A Si atom (bonded to 1 H at 1.59 Å and 3 Si at 2.35 to 2.38 Å; bonded to the added H; 1.0 Å into the Si from the interface) at interstitial H (charge +1; 2.6 Å into the Si from the interface) in a stack of SiO2 film on the Si(111) substrate was studied in DFT-HSE06 (remark: one small model of the interface), where its IAO atomic charge of silicon in the electronic ground state equals 0.13 e.